Simulation summary

hybrid DFT (HSE06) gives a neutral Sr vacancy (next to 4 Rh and 4 Si) in Sr2Rh2GeSi (P4mm) (24-atom cell, from the pure elements) (remark: doubtful: it includes the strain energy of another functional's geometry) a formation enthalpy of 2.57 eV.
vdW-DF2 predicts that a KPdH(100) slab (No. 63) (13.6 Å film) has a conduction band minimum below the vacuum level of 3.22 eV.
DFT (PBEsol) predicts that neutral interstitial Se in ordered Cd₀.₈Hg₀.₂S₀.₂Se₀.₈ (No. 44) (30-atom cell) has a theoretical widest DOS gap near the Fermi level EF of 0.353 eV and a theoretical gap between the highest occupied and lowest unoccupied levels of 0.353 eV.
r2SCAN+rVV10 predicts that MnNiSn (No. 216) has a ΔEf of -0.23 eV/atom.
r2SCAN+D3(BJ)-ATM gives ScPtZn (No. 189) a DOS within ~0.4 eV of EF of 0.646 states/eV per atom.
HSE12s predicts that a NiZn₂Al₆(101̄0) slab (No. 189) (17.9 Å film) (remark: doubtful: the k-mesh, or the interpolation on it, may be too coarse) has a DOS within ~0.2 eV of EF of 0.250 states/eV per atom.
r2SCAN+SOC predicts that a neutral Al vacancy (site 4 of 5) in ordered SrGa₀.₅Al₃.₅ (No. 115) (40-atom cell, from the pure elements) (remark: doubtful) has a formation enthalpy of 1.18 eV.
r2SCAN+D3(BJ) predicts that neutral interstitial Si in Sc₃Si₅ (No. 157) (24-atom cell, Sc-rich) has a formation enthalpy of 3.09 eV.
rVV10 gives Sr₃Au₂Sn₂Pb₂ (No. 8) (remark: doubtful: it includes the strain energy of another functional's geometry) a mixing energy relative to Sr₃Au₂Sn₄ and Sr₃Au₂Pb₄ in the C2/m structure of 1.304 meV/atom.
AM05 predicts that a neutral Cu interstitial in SrCaPb2Te4 (P2/m) (32-atom cell, from the pure elements) (remark: doubtful: it includes the strain energy of another functional's geometry) has a formation enthalpy of 1.56 eV.
DFT (r2SCAN) predicts that a (100)-oriented slab of BaAgCuSb₂ (about 7 Å thick (on the ordered crystal's own axes), with Co for the outermost Cu) has a DOS within ~0.2 eV of EF of 0.427 states/eV per atom, a spin polarization near the Fermi level of -8.34 % and a maximum site-projected spin moment of 1.859 μ_B.
optPBE-vdW gives a neutral Pd-on-Ni antisite defect in Pd₁₃Ni₂ (No. 2) (30-atom cell) a DOS within ~0.4 eV of EF of 1.632 states/eV per atom, a spin polarization near the Fermi level of -24.40 %, a total magnetic moment per cell of 10.12 μ_B and a maximum site-projected spin moment of 0.943 μ_B.
PET-OMat-S (machine-learned potential) predicts that Ta7NbN8 (P-6m2) has a polycrystalline transverse sound velocity of 3.549 km/s and a θD^el of 533.0 K.
optB88-vdW predicts that a (001)-oriented slab of TaPt₂ (about 8 Å thick ({11-20} on the underlying hexagonal axes)) has a theoretical band gap of 0.00 eV.
r2SCAN+rVV10 gives Cl substituting for Br (next to 3 Sc and 1 Y) in Y2Sc2BBr5 (C2/m) (1 in 15) a ΔE_sub of -0.40 eV.
DFT (PBEsol) predicts that an ordered Ba₀.₅Sr₁.₅Cu(110) slab (No. 12) (12.5 Å film) has a DOS within ~0.2 eV of EF of 0.866 states/eV per atom.
hybrid DFT (HSE06) gives ordered Mg₀.₅Zn₀.₅Te₀.₁₂₅Se₀.₈₇₅ (No. 6) a mixing energy relative to MgZnTe₂ and MgZnSe₂ in the Pm structure of -2.546 meV/atom.
DFT (r2SCAN) gives NbRuIr₂ (No. 123) a unit-cell parameter a of 3.880 Å and a lattice parameter c of 3.907 Å.
hybrid DFT (HSE06) predicts that YPd (No. 11) has a theoretical band gap of 0.00 eV.
DFT (LDA) gives a (10-10) film of FePt2 (about 13 Å thick, with Ru for the outermost Fe) an electron work function of 5.70 eV.
hybrid DFT (HSE06) predicts that Hf substituting for Al (site 1 of 2) in D022 niobium trialuminide (1 in 27) has a DOS within ~0.4 eV of EF of 0.128 states/eV per atom.
hybrid DFT (HSE06) predicts that a Mg₂ZnO₃(010) slab (No. 65) (6.4 Å film) has an ionization potential of 5.23 eV.
HSEsol predicts that a Pb₂CdSTe₂(112̄0) slab (No. 164) (6.5 Å film) has a theoretical band gap of 0.98 eV.
DFT (PBEsol) gives a neutral Ti vacancy in Ti2NbAl3 (Cmmm) (36-atom cell, from the pure elements) a formation enthalpy of 2.27 eV.